DFT results

Formula	Symmetry	Method	Remark	Formation energy [eV per atom]
WRh2Cu	#139	DFT (PBEsol)	-	-0.2
Nd2BiSb3O8I2	#107	DFT (PBEsol)	-	-2.0
Pd10Au2SbAs	#139	rMS-RPBEl	doubtful: it includes the strain energy of another functional's geometry	-0.3
CoPt2Al4	#10	DFT (PBEsol)	-	-0.8
Pb4SnSe5	#71	PET-OMat-S (machine-learned potential)	-	-0.5
Cd5Se3Te2	#160	r2SCAN+SOC	doubtful: it includes the strain energy of another functional's geometry	-0.7
MgSn4Se5	#12	hybrid DFT (HSE06)	-	-0.6
Ta4V5WC5	#156	DFT (PBEsol)	-	-0.5